Crystal, Space group, Theory, Remark, Share of the crystal's semilocal gap that the face keeps [%]
cubic aluminum nitride (AlN), F-43m, derived from a search for surface states (r2SCAN), -, 84
scheelite VSmO4, -, derived from a search for surface states (r2SCAN), 4f levels left out, 98
Ba2MgAsP, Cmc21, derived from a search for surface states (r2SCAN), -, 100
orthorhombic Mg2AsN3, Cmc21, derived from a search for surface states (r2SCAN), may differ on a face or cut of like energy, 86
tetragonal BeCu2SiTe4, I-4, derived from a search for surface states (r2SCAN), may differ on a face or cut of like energy; a learned potential puts a cut that couldn't be used 0.05 J/m² lower, 0.00
cubic calcium indium oxide (CaIn2O4), Fd-3m, derived from a search for surface states (r2SCAN), -, 87
monoclinic samarium mercury oxide (Sm2HgO4), C2/m, derived from a search for surface states (r2SCAN), may differ on a face or cut of like energy; 4f levels left out, 93
orthorhombic yttrium selenide (Y2Se3), Fddd, derived from a search for surface states (r2SCAN), may differ on a face or cut of like energy, 91